Formula & Symmetry & Method & Result \\
\hline
MnSb2S4 & No. 62 & r²SCAN & closest Sb–S contact distance 2.42 Å; closest Mn–S contact distance 2.53 Å \\
C4H4N4Cl2 & No. 14 & r2SCAN+rVV10 & closest H–N contact distance 1.01 Å; closest C–N contact distance 1.31 Å; closest C–Cl contact distance 1.74 Å \\
MoWNb & No. 107 & r²SCAN & closest W–Mo contact distance 2.73 Å; closest Nb–Mo contact distance 2.79 Å \\
TaVMo6 & Cmmm & r²SCAN & Mo–Mo nearest-neighbor distance 2.70 Å; closest V–Mo contact distance 2.70 Å; closest Ta–Mo contact distance 2.73 Å \\
ScYLa2Te4 & No. 10 & r2SCAN+rVV10 & closest Sc–Te contact distance 2.98 Å; closest Y–Te contact distance 3.05 Å; closest La–Te contact distance 3.19 Å \\
BaCu2Te2O6Cl2 & No. 4 & r²SCAN & closest Te–O contact distance 1.88 Å; closest Cu–O contact distance 1.93 Å; closest Cu–Cl contact distance 2.33 Å; closest Ba–O contact distance 2.58 Å \\
Au2Hf4CN & No. 164 & r²SCAN & closest Hf–N contact distance 2.26 Å; closest Hf–C contact distance 2.28 Å; closest Hf–Au contact distance 2.91 Å \\
Sn2PdBa2 & No. 12 & r²SCAN & closest Pd–Sn contact distance 2.72 Å; closest Ba–Pd contact distance 3.38 Å; closest Ba–Sn contact distance 3.48 Å \\
ZnAu3Y2 & No. 69 & r²SCAN & closest Au–Zn contact distance 2.55 Å; closest Y–Au contact distance 3.13 Å \\
ZrRuRh2B & P4/mmm & r²SCAN & closest Rh–B contact distance 2.04 Å; closest Ru–B contact distance 2.07 Å; closest Zr–Ru contact distance 2.89 Å \\
Pa2Sr2O5Se2 & No. 139 & r²SCAN & closest Pa–O contact distance 2.11 Å; closest Pa–Se contact distance 2.91 Å; closest Sr–O contact distance 2.91 Å \\
Np2RbCl8 & No. 2 & r2SCAN+U & closest Np–Cl contact distance 2.74 Å; closest Rb–Cl contact distance 3.34 Å \\